Simulation summary

Calculations on a (10-110) slab of rhombohedral Ti5CN4 [R-3m, rhombohedral] with RPBE yield an Ead of N using RPBE of 0.16 eV. With RPBE, we obtain for the (100) surface of rock-salt NbC [Fm-3m] (remark: on (100), next to C and Nb) a dissociative adsorption barrier of gas-phase H2 (RPBE) of 0.86 eV, a transition-state energy ETS for dissociative adsorption of H2 with the RPBE functional of 0.86 eV and a RPBE energy of H2 fragments coadsorbed on neighboring sites of 0.76 eV. Calculations on CaTe2O5 [P21/c] with r2SCAN+rVV10 yield a mass density of 4.72 g cm⁻³, a formation energy with respect to competing phases of 0 meV/atom and an energy of cohesion of 4.49 eV per atom. Calculations on the (01-2) surface of Mn3CoRu9 [P1] with r2SCAN yield a surface energy σ of 2.53 J/m^2. Calculations on rhombohedral MgHfB2O6 [R-3, rhombohedral] with HSE06 yield a calculated energy gap of 6.80 eV. Calculations on PbSb2O6-type strontium metaantimonate [P-31m, trigonal] with a search for surface states (r2SCAN) (remark: may differ on a face or cut of like energy) yield a calculated extent of unoccupied surface states into the band gap of 0.00 eV, a calculated extension of filled surface states into the gap from the valence band edge of 0.30 eV and a calculated total extent of surface states into the band gap of 0.30 eV. Calculations on hexagonal SnCuDy [P6_3mc, hexagonal] with r2SCAN (remark: 4f moments left out) yield a magnetic moment of 0.00 μB/atom. With r2SCAN, we obtain for Dy4Hg [I4/mmm] (remark: 4f moments left out) a largest site-resolved magnetic moment of 0.28 Bohr magnetons, a saturation magnetization of 0.09 T and a magnitude of the spin polarisation of the Fermi-level density of states of 22 %. Calculations on rhombohedral In2CuPd3Mn2 [R3m, rhombohedral] with r2SCAN yield a bulk modulus K of 129 GPa. With r2SCAN, we obtain for a neutral missing oxygen atom in tetragonal Nb5Sr2O9 [P4/mmm, tetragonal] a net moment change per monovacancy (ΔM_vac) of 0.00 Bohr magnetons. Calculations on a (100) slab of orthorhombic ZnCd2Se2S [Cmc2_1, orthorhombic] with r2SCAN+rVV10 yield an ionization potential (IP) of 6.11 eV. Calculations on TiCl [Fm-3m] (no spin) with r2SCAN yield a cell volume per atom of 15.6 A^3/atom.